{"formula": "ZrMoSi", "sg": "Pnma", "case": "(010) surface", "xc": "r2SCAN meta-GGA", "work function [eV]": 3.8}
{"formula": "orthorhombic WNiOs(010) surface", "sg": "Ama2, orthorhombic", "case": "spin polarisation off", "xc": "r2SCAN meta-GGA", "work function [eV]": 5.0}
{"formula": "β-MoB", "sg": "Cmcm", "case": "(150) surface", "xc": "r2SCAN meta-GGA", "work function [eV]": 4.6}
{"formula": "L12 Zr3Al(111) surface", "xc": "r2SCAN meta-GGA", "work function [eV]": 4.1}
{"formula": "B2 RuAl", "sg": "Pm-3m", "case": "(310) surface", "xc": "r2SCAN meta-GGA", "work function [eV]": 4.2}
{"formula": "Hf2Ti3Ni2Os3", "sg": "Cmcm", "case": "(010) surface, no spin", "xc": "r2SCAN meta-GGA", "work function [eV]": 3.9}
{"formula": "CsCl-type TiNi(110) surface", "case": "spin polarisation off", "xc": "r2SCAN meta-GGA", "work function [eV]": 4.0}
{"formula": "tetragonal NbZn(101) surface", "sg": "P4/mmm, tetragonal", "xc": "r2SCAN meta-GGA", "work function [eV]": 4.5}
{"formula": "D022 VAl3(112) surface", "sg": "I4/mmm, tetragonal", "xc": "r2SCAN meta-GGA", "work function [eV]": 4.3}
{"formula": "tetragonal Cu3Al(112) surface", "sg": "I4/mmm, tetragonal", "xc": "r2SCAN meta-GGA", "work function [eV]": 4.9}
{"formula": "TiNbC2", "sg": "R-3m", "case": "(01-18) surface", "xc": "r2SCAN meta-GGA", "work function [eV]": 3.8}
{"formula": "tetragonal Mn6Zn2N(112) surface", "sg": "I4/mmm, tetragonal", "xc": "r2SCAN meta-GGA", "work function [eV]": 4.1}